First-principles data

We ran r2SCAN + Boltzmann transport with a constant mean free path on palladium triphosphide (PdP₃) (No. 204) (at the r2SCAN equilibrium geometry) (remark: not checked against measurements) and found that its three-axis average of the transverse orbital MR at a field-mean free path product of 100 T nm is 3.5 %, its three-axis average of the transverse orbital MR at a field-mean free path product of 1000 T nm is 72 %, its ordinary (orbital) longitudinal magnetoresistance averaged over three axes at a field–mean-free-path product of 100 T nm is 2.1 % and its ordinary (orbital) longitudinal magnetoresistance averaged over three axes at a field–mean-free-path product of 1000 T nm is 32 %.